Simulation summary

When InCd<sub>3</sub>CuS<sub>5</sub> (C2) is calculated with DFT (r2SCAN), the net magnetic moment μ is 0.00 μ_B/atom.
When PtLa<sub>2</sub>Sb<sub>2</sub> (I-42d) is calculated with r²SCAN+rVV10, the net magnetic moment μ is 0.00 μ_B/atom.
When Al<sub>2</sub>Fe<sub>6</sub>C (Fm-3m) is calculated with DFT (r2SCAN), the net magnetic moment μ is 0.00 μ_B/atom.
When YCI (C2/m) is calculated with rev-vdW-DF2, the net magnetic moment μ is 0.00 μ_B/atom.
When SrCaCuO2I2 (P4nc) is calculated with r²SCAN+U+rVV10, the net magnetic moment μ is 0.00 μ_B/atom.
When MgIn2Te4 (P-42c) is calculated with r²SCAN+rVV10, the net magnetic moment μ is 0.00 μ_B/atom.
We ran r²SCAN+U on Ta<sub>3</sub>Ni<sub>5</sub>O<sub>12</sub> (Cc) and found that its net magnetic moment μ is 0.00 μ_B/atom.
When Al<sub>3</sub>BC (P6<sub>3</sub>/mmc) is calculated with DFT (r2SCAN), the net magnetic moment μ is 0.00 μ_B/atom.
We ran DFT (r2SCAN) on Ta<sub>3</sub>HfCu<sub>3</sub>O<sub>12</sub> (R3) (remark: the magnetic order is undecided) and found that its net magnetic moment μ is 0.11 μ_B/atom.
We ran r²SCAN+rVV10 on SiB<sub>31</sub>P<sub>32</sub> (R3m) and found that its net magnetic moment μ is 0.00 μ_B/atom.
We ran DFT (r2SCAN) on Ta<sub>3</sub>ScN<sub>6</sub> (C2/m) and found that its net magnetic moment μ is 0.00 μ_B/atom.
When SnGe<sub>2</sub>S<sub>5</sub> (P4<sub>1</sub>2<sub>1</sub>2) is calculated with r²SCAN+rVV10, the net magnetic moment μ is 0.00 μ_B/atom.